Computed values

DFT (r2SCAN) gives a Zn atom (neighbours O at 1.89 and 1.98 Å; H at 1.69 and 1.73 Å; nearest metal Zn at 2.95 Å; 1.69 Å from the defect) at an O vacancy holding two H (charge 0; as two H on metals; the missing O was bonded to 1 Ga and 2 Zn; nearest metals Zn at 1.7 Å, Ga at 2.2 Å, Zn at 2.6 Å, Zn at 3.3 Å and Ga at 3.7 Å) in amorphous InGaZnO₄ with a low mass density of 5.53 g cm⁻³ (remark: not checked against measurements; a learned potential made the glass; includes a lasting rearrangement of the glass; with the core hole its sign may differ) an initial-state ΔBE(Zn 1s) vs. the Zn mean in the defect-free film of 0.53 eV and a ΔEB(Zn 1s, initial state) with respect to the same site in the defect-free cell of 0.45 eV.